[DFT-PBE] ordered Ga0.8Al0.2P [Imm2, orthorhombic]: softest optical mode frequency at q = 0 (negative if unstable) = 79.94 cm-1
[MACE-MPA-0 (machine-learned potential)] ZrTa4C5 [Immm]: softest optical mode frequency at q = 0 (negative if unstable) = 90.28 cm-1
[DFT-PBE] In3P2As [I-4m2]: softest optical mode frequency at q = 0 (negative if unstable) = 54.63 cm-1
[PET-MAD-S 1.6 (machine-learned potential)] ordered Zr0.2Ti0.8N [C2/m, monoclinic]: softest optical mode frequency at q = 0 (negative if unstable) = 165.3 cm-1
[DFT-PBEsol] CdSnPAs [R3m, rhombohedral]: softest optical mode frequency at q = 0 (negative if unstable) = 41.18 cm-1
[EAM (force field)] CuAl4 [C2/m, monoclinic]: softest optical mode frequency at q = 0 (negative if unstable) = 171.3 cm-1
[MACE-MPA-0 (machine-learned potential)] PbSnSTe [R3m, rhombohedral]: softest optical mode frequency at q = 0 (negative if unstable) = 47.25 cm-1
[PET-MAD-S 1.6 (machine-learned potential)] ordered In0.2Ga0.4Al0.4As [Cm, monoclinic]: softest optical mode frequency at q = 0 (negative if unstable) = 58.49 cm-1